First-principles data

WC(10-10) on a Pd(111) substrate | r2SCAN+rVV10 | W_sep: 4.60 J m⁻² | shortest nearest-neighbour distance across the interface: 1.97 angstrom | contact potential difference Φ(WC) − Φ(Pd): 0.307 eV
Fm-3m SrF2(111) on Fm-3m SrS(100) | r2SCAN+rVV10 | W_sep: 0.456 J m⁻² | shortest nearest-neighbour distance across the interface: 2.46 angstrom | interfacial dipole: -0.317 eV
NdSe(100) on a ZnSb(010) substrate | r2SCAN+rVV10 (remark: this method failed a lab check: work of separation) | W_sep: 0.996 J m⁻²
Zr3GeO8(001) on a ZnP2(001) substrate | r2SCAN+rVV10 | W_sep: 0.847 J m⁻² | shortest nearest-neighbour distance across the interface: 2.09 angstrom | interfacial dipole: -0.0320 eV
AgGaTe2(101) on a CdTe(110) substrate | r2SCAN+rVV10 | W_sep: 0.256 J m⁻² | shortest nearest-neighbour distance across the interface: 2.72 angstrom | interfacial dipole: -0.0202 eV
Cr(110) coating on Al2O3(0001) (corundum structure) | r2SCAN+rVV10 (remark: this method failed a lab check: a work of adhesion's change between two substrates) | W_sep: 1.47 J m⁻² | W_adh (upper limit 2 × metal surface energy): 1.47 J m⁻² | wetting angle: 122 °; vs expt.: Cr on Al2O3: work of adhesion 2.02 J/m² (single crystal, (0001) face, liquid metal)
LiOH(001) on a BaO(100) substrate | r2SCAN+rVV10 | W_sep: 0.654 J m⁻² | shortest nearest-neighbour distance across the interface: 1.62 angstrom | interfacial dipole: -0.404 eV
CdCl2(0001) on a CdTe(100) substrate, fit 2 | r2SCAN+rVV10 | W_sep: 0.185 J m⁻² | shortest nearest-neighbour distance across the interface: 3.25 angstrom | interfacial dipole: -0.232 eV
AuSn(10-11) on a cubic GaN(110) substrate, fit 2 | r2SCAN+rVV10 (remark: this method failed a lab check: work of separation) | W_sep: 1.54 J m⁻²
PrCd(100) on a SrO(100) substrate | r2SCAN+rVV10 (remark: this method failed a lab check: work of separation) | W_sep: 0.816 J m⁻²
CdF2(111) on a hexagonal MoS2(0001) substrate | r2SCAN+rVV10 | W_sep: 0.314 J m⁻² | shortest nearest-neighbour distance across the interface: 2.92 angstrom | interfacial dipole: 0.331 eV
Ru(0001) coating on Zr-terminated Zr2SnC(0001) (211 MAX structure) | r2SCAN+rVV10 | W_sep: 5.01 J m⁻² | W_adh (upper limit 2 × metal surface energy): 5.01 J m⁻² | wetting angle: 57.0 ° | equilibrium interface separation d_eq: 2.41 angstrom
ferroelectric orthorhombic ZrO2(100) on a SrSb2O6(10-12) substrate | r2SCAN+rVV10 | W_sep: 1.46 J m⁻² | shortest nearest-neighbour distance across the interface: 2.02 angstrom | interfacial dipole: -0.788 eV
I4/mmm Ba3In2O6(001) on P42/mnm TiO2(100) | r2SCAN+rVV10 | W_sep: 0.889 J m⁻² | shortest nearest-neighbour distance across the interface: 1.81 angstrom | interfacial dipole: -2.74 eV
TaC(100) on a tetragonal YSi2(001) substrate | r2SCAN+rVV10 | W_sep: 1.43 J m⁻² | shortest nearest-neighbour distance across the interface: 1.90 angstrom | contact potential difference Φ(TaC) − Φ(YSi2): -0.973 eV
Al(111) on a rhombohedral Al2O3(01-12) substrate, fit 4 | r2SCAN+rVV10 (remark: this method failed a lab check: work of separation) | W_sep: 1.21 J m⁻²
Mg3NF3(100) on an InSe(0001) (P63/mmc) substrate | r2SCAN+rVV10 | W_sep: 0.295 J m⁻² | shortest nearest-neighbour distance across the interface: 3.17 angstrom | interfacial dipole: -0.326 eV
P42/mnm RuO2(110) on Pm-3m YbHg(110), fit 2 | r2SCAN+rVV10 | W_sep: 3.26 J m⁻² | shortest nearest-neighbour distance across the interface: 2.11 angstrom | contact potential difference Φ(RuO2) − Φ(YbHg): 2.39 eV
SiC(110) (F-43m) on an AlP(110) substrate | r2SCAN+rVV10 | W_sep: 2.46 J m⁻² | shortest nearest-neighbour distance across the interface: 1.91 angstrom | interfacial dipole: 0.309 eV
NaBr(110) on a Cu2HgSiTe4(110) substrate, fit 3 | r2SCAN+rVV10 | W_sep: 0.421 J m⁻² | shortest nearest-neighbour distance across the interface: 2.39 angstrom | interfacial dipole: -0.704 eV
cubic CdS(100) on a PtGeSe(010) substrate | r2SCAN+rVV10 | W_sep: 0.686 J m⁻² | shortest nearest-neighbour distance across the interface: 2.83 angstrom | interfacial dipole: -0.507 eV
In(101) on a CaI2(0001) substrate | r2SCAN+rVV10 (remark: this method failed a lab check: work of separation) | W_sep: 0.215 J m⁻²
V2B3(010) on a LaPd3(100) substrate | r2SCAN+rVV10 | W_sep: 5.07 J m⁻² | shortest nearest-neighbour distance across the interface: 2.41 angstrom | contact potential difference Φ(V2B3) − Φ(LaPd3): -0.645 eV
MgAl2O4(111) on a Li2O(111) substrate | r2SCAN+rVV10 | W_sep: 2.94 J m⁻² | shortest nearest-neighbour distance across the interface: 1.71 angstrom | interfacial dipole: -0.524 eV